{"formula": "BaAuO2", "sg": "P6_3/mmc", "case": "under +3.38% shear between [0001] and [11-20]", "xc": "MACE-MPA-0 (machine-learned potential)", "lowest optical phonon at the zone centre (negative if imaginary) [cm⁻¹]": 26.53}
{"formula": "AgIn3Sb2Te2", "sg": "P-4m2", "case": "+1% (001) biaxial strain", "xc": "PET-OMAD-S+D3(BJ) (machine-learned potential)", "lowest optical phonon at the zone centre (negative if imaginary) [cm⁻¹]": 31.11}
{"formula": "Mg4NiRh", "sg": "Cmmm", "case": "-3% biaxial strain in (010), no Poisson relaxation", "xc": "HSE06", "lowest optical phonon at the zone centre (negative if imaginary) [cm⁻¹]": 152.9}
{"formula": "FeCoS2", "sg": "P-4m2", "case": "using the MnCoS2 cell parameters", "xc": "rVV10", "lowest optical phonon at the zone centre (negative if imaginary) [cm⁻¹]": 220.8}
{"formula": "TiMoCu", "sg": "P4/nmm", "xc": "PET-OMat-S (machine-learned potential)", "lowest optical phonon at the zone centre (negative if imaginary) [cm⁻¹]": 112.4}
{"formula": "YTaN2O", "sg": "Pmc2_1", "xc": "PBEsol", "lowest optical phonon at the zone centre (negative if imaginary) [cm⁻¹]": 88.82, "mean electronic relative permittivity": 8.883, "long-wavelength refractive index (mean over directions)": 2.980}
{"formula": "Y2CuGa", "sg": "Fm-3m", "xc": "LDA", "lowest optical phonon at the zone centre (negative if imaginary) [cm⁻¹]": 72.96}
{"formula": "epsilon-tricobalt nitride", "case": "-0.75% (11-20) biaxial strain", "xc": "PET-OMat-S (machine-learned potential)", "lowest optical phonon at the zone centre (negative if imaginary) [cm⁻¹]": 138.8}